First-principles data

We ran HISS on AlTi5Zn4 [P4/mmm, No. 123] and found that its density of states within about 0.2 eV of the Fermi level is 0.349 states/eV per atom and its spin polarisation near the Fermi level is 17.98 %.

We ran PBEsol on the (100) Pd4Te surface [Fdd2, No. 43] (film 9.6 angstroms in thickness) and found that its density of states within about 0.2 eV of the Fermi level is 0.771 states/eV per atom.

When the (110) Au2ScSi surface [Cmcm, No. 63] (film 11.1 angstroms in thickness) is calculated with HSE06, the density of states within about 0.2 eV of the Fermi level is 0.345 states/eV per atom.

When the (11-20) Ca4In3 surface [R-3, No. 148] (film 14.5 angstroms in thickness) is calculated with optPBE-vdW, the density of states within about 0.2 eV of the Fermi level is 0.833 states/eV per atom.

We ran r2SCAN on an isolated sheet of ReSe4W [Pmmn, No. 59] (3-layer stack) and found that its density of states within about 0.2 eV of the Fermi level is 0.407 states/eV per atom.

We ran PBEsol on a (100)-oriented slab of BaPdSn3 (about 10 Å thick, with platinum in place of the outermost palladium) (remark: doubtful) and found that its density of states within about 0.2 eV of the Fermi level is 0.473 states/eV per atom.

When NiCu3Al3 [R3m] is calculated with HSEsol, the density of states within about 0.2 eV of the Fermi level is 0.263 states/eV per atom.

When the (100) AgPSe surface [Pnma, No. 62] (film 18.4 angstroms in thickness) is calculated with HSE06, the density of states within about 0.2 eV of the Fermi level is 0.054 states/eV per atom.

When LaNRu2Si2 [I4/mmm, No. 139] is calculated with r2SCAN, the density of states within about 0.2 eV of the Fermi level is 0.236 states/eV per atom.

When a (001) film of MgIn8 (about 10 Å thick, with Ga for the outermost In) is calculated with r2SCAN (remark: doubtful), the density of states within about 0.2 eV of the Fermi level is 0.271 states/eV per atom.

We ran PBEsol on La2PdAl2 [C2/m] and found that its density of states within about 0.2 eV of the Fermi level is 0.772 states/eV per atom, its shear modulus (Hill average) is 22.10 GPa, its Young's modulus (Hill average) is 58.88 GPa, its Poisson's ratio (Hill average) is 0.332, its longitudinal speed of sound in a polycrystal is 3.744 km/s and its transverse speed of sound in a polycrystal is 1.877 km/s.

We ran HSE06 on TiTa2Nb6 [C2/m] and found that its density of states within about 0.2 eV of the Fermi level is 1.138 states/eV per atom.